DFT results

Task: estimate the HISS result for SrGe<sub>4</sub>O<sub>9</sub> (space group C2, #5).
Answer: calculated band gap 6.34 eV